First-principles data

LaRuSi₃ (space group I4mm, #107) by r2SCAN -> interband ε2 (3 eV) 13, interband ε2 (5 eV) 11
LiIrSn4 (space group I4/mcm) by r2SCAN -> interband ε2 (0.5 eV) 24, interband ε2 (0.75 eV) 19, interband ε2 (1 eV) 24, interband ε2 (1.25 eV) 35, interband ε2 (1.5 eV) 39, interband ε2 (2 eV) 28
Nb2VRu5 (space group Pbam) by r2SCAN -> interband ε2 (3 eV) 36, interband ε2 (5 eV) 13
Sc₄Ni₇Ge₆ (space group Im3̄m, #229) by r2SCAN -> interband ε2 (0.5 eV) 66, interband ε2 (0.75 eV) 53, interband ε2 (1 eV) 33, interband ε2 (1.25 eV) 32, interband ε2 (1.5 eV) 29, interband ε2 (2 eV) 16
Mg₈PtZn₂ (space group C2/m, #12) by r2SCAN -> interband ε2 (0.5 eV) 98, interband ε2 (0.75 eV) 54, interband ε2 (1 eV) 31, interband ε2 (1.25 eV) 33, interband ε2 (1.5 eV) 40, interband ε2 (2 eV) 21
Nb₄C₂AsP (space group P6̄m2, #187) by r2SCAN -> interband ε2 (0.5 eV) 27, interband ε2 (0.75 eV) 38, interband ε2 (1 eV) 40, interband ε2 (1.25 eV) 33, interband ε2 (1.5 eV) 26, interband ε2 (2 eV) 21
CaGa₂Ge₂ (space group P3̄m1, #164) by r2SCAN -> interband ε2 (3 eV) 29, interband ε2 (5 eV) 9.1
CaAu₆In₂ (space group C2/m, #12) by r2SCAN -> interband ε2 (3 eV) 7.6, interband ε2 (5 eV) 4.7